Calculated properties

| Compound | System | Functional | Remark | Base-10 logarithm of the uptake rate on Mo(110) relative to ZrO2 at 250 °C |
|---|---|---|---|---|
| bare Mo(110) versus hydroxylated monoclinic ZrO2(-111), with 4.5 bridging OH per nm² | initial uptake of MoCl5 after the inhibitor pyridine (100 Pa; a full layer wherever it stays), precursor at 10 Pa | transition-state theory on optB88-vdW//r2SCAN+rVV10 (no better than guessing on published processes) | r2SCAN+rVV10 missed its lab check on sticking probabilities; first steps on ideal surfaces, not a film's selectivity; this approach missed its lab check on selectivity; uptake on Mo(110) may be too high; uptake on ZrO2 may be too high | 0.0 |